Relaxed structures from a DFT study of atomic I adsorbed on Rh(111) precovered with 1.9 acac per nm²

They can include metastable forms and reference structures, such as a clean host or a free molecule. Learned potentials proposed many of the starting structures, and made any amorphous part.

A slab (C15H21IO6Rh100), relaxed in rev-vdW-DF2 with the first 50 atoms held:
143
Lattice="13.4753 0 0 -6.7377 11.67 0 0 0 25" pbc="T T F"
Rh 0 1.556 6
Rh 2.695 1.556 6
Rh 5.39 1.556 6
Rh 8.085 1.556 6
Rh 10.78 1.556 6
Rh -1.347 3.89 6
Rh 1.348 3.89 6
Rh 4.043 3.89 6
Rh 6.738 3.89 6
Rh 9.433 3.89 6
Rh -2.695 6.224 6
Rh 0 6.224 6
Rh 2.695 6.224 6
Rh 5.39 6.224 6
Rh 8.085 6.224 6
Rh -4.043 8.558 6
Rh -1.347 8.558 6
Rh 1.348 8.558 6
Rh 4.043 8.558 6
Rh 6.738 8.558 6
Rh -5.39 10.892 6
Rh -2.695 10.892 6
Rh 0 10.892 6
Rh 2.695 10.892 6
Rh 5.39 10.892 6
Rh 1.348 0.778 8.2
Rh 4.043 0.778 8.2
Rh 6.738 0.778 8.2
Rh 9.433 0.778 8.2
Rh 12.128 0.778 8.2
Rh 0 3.112 8.2
Rh 2.695 3.112 8.2
Rh 5.39 3.112 8.2
Rh 8.085 3.112 8.2
Rh 10.78 3.112 8.2
Rh -1.347 5.446 8.2
Rh 1.348 5.446 8.2
Rh 4.043 5.446 8.2
Rh 6.738 5.446 8.2
Rh 9.433 5.446 8.2
Rh -2.695 7.78 8.2
Rh 0 7.78 8.2
Rh 2.695 7.78 8.2
Rh 5.39 7.78 8.2
Rh 8.085 7.78 8.2
Rh -4.043 10.114 8.2
Rh -1.347 10.114 8.2
Rh 1.348 10.114 8.2
Rh 4.043 10.114 8.2
Rh 6.738 10.114 8.2
Rh 4.044 2.334 10.338
Rh 6.741 2.338 10.348
Rh 9.438 2.338 10.345
Rh 2.689 4.666 10.348
Rh 1.343 7.002 10.347
Rh -5.386 9.329 10.345
Rh -4.039 11.666 10.348
Rh 8.08 0.025 10.441
Rh 10.789 -0.001 10.36
Rh -1.338 2.338 10.375
Rh 1.328 2.319 10.364
Rh -2.689 4.663 10.424
Rh -0.006 4.665 10.356
Rh 5.387 4.692 10.361
Rh 8.088 4.676 10.358
Rh -1.346 7.008 10.426
Rh 4.022 6.985 10.441
Rh 6.739 6.991 10.374
Rh 9.426 7 10.427
Rh -2.687 9.329 10.356
Rh -0.007 9.341 10.377
Rh 2.692 9.342 10.359
Rh 5.387 9.329 10.36
Rh -6.714 11.662 10.441
Rh -1.325 11.659 10.362
Rh 2.714 1.577 12.499
Rh 5.363 1.561 12.501
Rh 10.793 1.553 12.498
Rh 1.374 3.869 12.536
Rh 4.048 3.864 12.499
Rh 6.702 3.874 12.539
Rh 9.481 3.859 12.543
Rh -2.695 6.226 12.532
Rh 0 6.284 12.55
Rh -4.093 8.529 12.547
Rh 6.724 8.548 12.496
Rh 1.342 8.577 12.496
Rh -2.692 10.929 12.537
Rh 0.036 1.546 12.596
Rh 8.1 1.6 12.6
Rh 2.654 6.217 12.601
Rh 5.363 6.194 12.592
Rh 4.031 8.528 12.555
Rh -5.365 10.86 12.6
Rh -0.012 10.932 12.601
Rh 2.672 10.916 12.552
Rh 5.421 10.899 12.555
Rh -1.313 3.894 12.727
Rh 8.068 6.193 12.724
Rh -1.366 8.589 12.725
O 8.532 2.984 14.261
O 1.238 5.899 14.259
O -4.381 9.792 14.258
C 7.448 3.826 14.489
C 1.051 4.539 14.488
C -3.11 10.308 14.488
O -0.172 1.823 14.62
O 5.704 6.242 14.618
O -0.148 10.608 14.624
C -0.402 4.223 14.663
C 7.899 5.243 14.662
C -2.111 9.207 14.664
I 4.037 10.117 14.731
C -0.899 2.892 14.866
C 6.992 6.337 14.865
C -0.71 9.444 14.867
H -0.984 5.026 15.137
H 8.884 5.347 15.137
H -2.515 8.302 15.138
H 2.884 0.529 15.216
H 6.182 2.237 15.217
H 3.06 4.237 15.215
H 10.728 1.852 15.285
H 1.115 8.363 15.285
H 7.012 8.457 15.288
C 6.468 3.263 15.496
C 2.029 3.973 15.495
C -3.108 11.438 15.495
H 4.623 0.232 15.556
H 1.932 2.881 15.557
H 5.57 3.892 15.558
C 11.346 2.663 15.703
C 7.407 7.517 15.704
C 0.105 8.493 15.704
H 10.729 3.565 15.791
H -0.368 7.507 15.794
H 8.497 7.603 15.792
H 6.952 3.228 16.491
H 1.818 4.41 16.49
H -3.379 11.036 16.49
H 11.676 2.345 16.708
H 6.968 7.388 16.709
H 0.217 8.938 16.708

A slab (C15H21IO6Rh100), relaxed in rev-vdW-DF2 with the first 50 atoms held:
143
Lattice="13.4753 0 0 -6.7377 11.67 0 0 0 25" pbc="T T F"
Rh 0 1.556 6
Rh 2.695 1.556 6
Rh 5.39 1.556 6
Rh 8.085 1.556 6
Rh 10.78 1.556 6
Rh -1.347 3.89 6
Rh 1.348 3.89 6
Rh 4.043 3.89 6
Rh 6.738 3.89 6
Rh 9.433 3.89 6
Rh -2.695 6.224 6
Rh 0 6.224 6
Rh 2.695 6.224 6
Rh 5.39 6.224 6
Rh 8.085 6.224 6
Rh -4.043 8.558 6
Rh -1.347 8.558 6
Rh 1.348 8.558 6
Rh 4.043 8.558 6
Rh 6.738 8.558 6
Rh -5.39 10.892 6
Rh -2.695 10.892 6
Rh 0 10.892 6
Rh 2.695 10.892 6
Rh 5.39 10.892 6
Rh 1.348 0.778 8.2
Rh 4.043 0.778 8.2
Rh 6.738 0.778 8.2
Rh 9.433 0.778 8.2
Rh 12.128 0.778 8.2
Rh 0 3.112 8.2
Rh 2.695 3.112 8.2
Rh 5.39 3.112 8.2
Rh 8.085 3.112 8.2
Rh 10.78 3.112 8.2
Rh -1.347 5.446 8.2
Rh 1.348 5.446 8.2
Rh 4.043 5.446 8.2
Rh 6.738 5.446 8.2
Rh 9.433 5.446 8.2
Rh -2.695 7.78 8.2
Rh 0 7.78 8.2
Rh 2.695 7.78 8.2
Rh 5.39 7.78 8.2
Rh 8.085 7.78 8.2
Rh -4.043 10.114 8.2
Rh -1.347 10.114 8.2
Rh 1.348 10.114 8.2
Rh 4.043 10.114 8.2
Rh 6.738 10.114 8.2
Rh 2.69 0.004 10.347
Rh 5.394 0.001 10.348
Rh -2.7 9.334 10.347
Rh 8.085 -0.001 10.36
Rh 10.773 0 10.368
Rh 13.469 0.005 10.364
Rh 1.35 2.331 10.376
Rh 4.064 2.319 10.394
Rh 6.749 2.339 10.352
Rh 9.453 2.336 10.364
Rh 12.13 2.322 10.399
Rh -2.686 4.686 10.388
Rh 0.011 4.665 10.377
Rh 2.7 4.656 10.409
Rh 5.384 4.658 10.373
Rh 8.085 4.692 10.379
Rh -1.339 6.997 10.355
Rh 1.355 7.007 10.358
Rh 4.036 6.994 10.364
Rh 6.744 6.996 10.366
Rh 9.429 7.004 10.354
Rh -0.021 9.334 10.434
Rh 5.392 9.324 10.377
Rh 8.067 9.328 10.36
Rh 2.688 9.363 10.395
Rh -1.35 3.901 12.511
Rh 6.757 3.91 12.506
Rh 9.422 3.902 12.516
Rh -2.653 6.191 12.546
Rh 0.015 6.206 12.546
Rh 5.383 6.222 12.507
Rh -4.058 8.585 12.541
Rh 4.054 8.567 12.508
Rh -5.381 10.895 12.503
Rh -2.73 10.893 12.491
Rh -0.072 10.862 12.549
Rh 5.392 10.877 12.498
Rh 0.002 1.526 12.582
Rh 5.409 1.521 12.581
Rh 2.703 1.552 12.614
Rh 8.084 1.592 12.554
Rh 10.762 1.577 12.581
Rh 1.336 3.853 12.629
Rh 4.085 3.879 12.578
Rh 2.726 6.222 12.575
Rh -1.395 8.531 12.598
Rh 1.352 8.596 12.553
Rh 6.737 8.569 12.591
Rh 8.087 6.233 12.71
Rh 2.694 10.918 12.704
O 6.405 0.38 14.275
O -2.393 7.425 14.269
C 7.668 0.906 14.501
O 4.061 3.196 14.494
C -3.668 7.932 14.493
O 10.582 1.294 14.598
C 2.941 2.448 14.598
O 6.841 8.222 14.616
O 0.097 1.56 14.671
C 1.714 3.317 14.678
C 8.81 6.827 14.659
C 1.951 11.491 14.657
C 10.088 0.09 14.817
I 1.372 7.119 14.753
C 7.404 7.053 14.842
C 0.415 2.768 14.977
H 9.218 5.919 15.124
H 1.569 10.569 15.118
H 1.929 4.278 15.165
H 5.569 5.966 15.2
H -2.933 9.819 15.239
H 5.258 10.803 15.161
H 6.848 2.742 15.27
H 4.01 0.734 15.359
H 2.22 0.614 15.525
C 7.654 2.032 15.513
H 8.622 2.55 15.535
H -1.597 3.278 15.524
C -3.686 9.06 15.501
H -4.679 9.528 15.542
C 3.084 1.288 15.568
C 6.575 6.077 15.639
H 3.842 9.791 15.603
C 4.24 10.814 15.584
H -0.41 4.627 15.743
H 7.049 5.09 15.706
C -0.57 3.543 15.811
H 7.451 1.611 16.517
H -3.439 8.656 16.501
H 3.157 1.705 16.592
H 4.326 11.188 16.621
H 6.448 6.487 16.657
H -0.429 3.237 16.864

A slab (C15H21IO6Rh100), relaxed in rev-vdW-DF2 with the first 50 atoms held:
143
Lattice="13.4753 0 0 -6.7377 11.67 0 0 0 25" pbc="T T F"
Rh 0 1.556 6
Rh 2.695 1.556 6
Rh 5.39 1.556 6
Rh 8.085 1.556 6
Rh 10.78 1.556 6
Rh -1.347 3.89 6
Rh 1.348 3.89 6
Rh 4.043 3.89 6
Rh 6.738 3.89 6
Rh 9.433 3.89 6
Rh -2.695 6.224 6
Rh 0 6.224 6
Rh 2.695 6.224 6
Rh 5.39 6.224 6
Rh 8.085 6.224 6
Rh -4.043 8.558 6
Rh -1.347 8.558 6
Rh 1.348 8.558 6
Rh 4.043 8.558 6
Rh 6.738 8.558 6
Rh -5.39 10.892 6
Rh -2.695 10.892 6
Rh 0 10.892 6
Rh 2.695 10.892 6
Rh 5.39 10.892 6
Rh 1.348 0.778 8.2
Rh 4.043 0.778 8.2
Rh 6.738 0.778 8.2
Rh 9.433 0.778 8.2
Rh 12.128 0.778 8.2
Rh 0 3.112 8.2
Rh 2.695 3.112 8.2
Rh 5.39 3.112 8.2
Rh 8.085 3.112 8.2
Rh 10.78 3.112 8.2
Rh -1.347 5.446 8.2
Rh 1.348 5.446 8.2
Rh 4.043 5.446 8.2
Rh 6.738 5.446 8.2
Rh 9.433 5.446 8.2
Rh -2.695 7.78 8.2
Rh 0 7.78 8.2
Rh 2.695 7.78 8.2
Rh 5.39 7.78 8.2
Rh 8.085 7.78 8.2
Rh -4.043 10.114 8.2
Rh -1.347 10.114 8.2
Rh 1.348 10.114 8.2
Rh 4.043 10.114 8.2
Rh 6.738 10.114 8.2
Rh 5.389 4.673 10.349
Rh 1.341 7.002 10.347
Rh -0.005 0.009 10.39
Rh 8.097 0.034 10.387
Rh 10.782 0.011 10.357
Rh -1.346 2.339 10.367
Rh 1.342 2.317 10.365
Rh 4.065 2.319 10.378
Rh 6.735 2.329 10.371
Rh 9.42 2.365 10.432
Rh -2.671 4.662 10.38
Rh 0.005 4.668 10.358
Rh 2.694 4.66 10.351
Rh 8.087 4.67 10.353
Rh -1.35 7.016 10.449
Rh 4.009 6.997 10.414
Rh 6.733 7.014 10.366
Rh 9.435 6.994 10.361
Rh -2.71 9.32 10.371
Rh -0.002 9.339 10.352
Rh 2.699 9.348 10.356
Rh 5.397 9.329 10.386
Rh 8.084 9.327 10.364
Rh -4.019 11.654 10.38
Rh -1.338 11.668 10.354
Rh 2.711 1.555 12.508
Rh 10.777 1.564 12.512
Rh 1.384 3.868 12.541
Rh 4.055 3.881 12.511
Rh 6.713 3.901 12.505
Rh -2.647 6.191 12.54
Rh 5.37 6.196 12.521
Rh 1.349 8.578 12.499
Rh -5.389 10.904 12.498
Rh -2.751 10.856 12.549
Rh 0.018 10.889 12.539
Rh 2.669 10.915 12.543
Rh 5.422 10.915 12.543
Rh 0.023 1.55 12.596
Rh 8.079 1.578 12.624
Rh 9.448 3.926 12.593
Rh 2.677 6.212 12.612
Rh 8.04 6.198 12.568
Rh 0.018 6.299 12.553
Rh -4.084 8.53 12.648
Rh 4.03 8.517 12.56
Rh 6.733 8.531 12.576
Rh -1.363 8.587 12.594
Rh 5.374 1.541 12.721
Rh -1.302 3.87 12.676
O 9.94 5.444 14.292
O 1.208 5.894 14.27
O -1.799 9.952 14.255
C 1.003 4.538 14.494
C 8.856 6.277 14.514
C -0.734 10.826 14.484
C 5.492 0.549 14.643
O 7.62 1.712 14.635
O -0.218 1.825 14.62
C -0.452 4.224 14.639
C -4.205 7.711 14.637
O 7.036 8.585 14.624
I 4.05 10.131 14.702
C 6.314 1.707 14.844
C -0.955 2.894 14.839
C 8.31 8.751 14.868
H 4.489 0.603 15.087
H -1.057 5.035 15.069
H -3.21 7.867 15.077
H 10.668 1.842 15.207
H 5.909 3.807 15.19
H 2.995 4.243 15.254
H 0.598 9.308 15.26
H -5.327 10.865 15.273
H 7.806 4.645 15.413
H 1.878 2.863 15.542
C 1.963 3.958 15.509
H 6.949 6.223 15.548
C 0.228 10.31 15.53
C 11.257 2.673 15.631
C 7.926 5.723 15.57
H 1.078 10.996 15.639
C 5.768 2.835 15.685
H 10.633 3.574 15.669
C -4.801 9.977 15.665
H -3.718 10.149 15.674
H 4.698 2.7 15.89
H 1.725 4.368 16.509
H -0.302 10.235 16.498
H 6.319 2.857 16.641
H 8.381 5.879 16.568
H 11.545 2.38 16.656
H -5.153 9.82 16.7
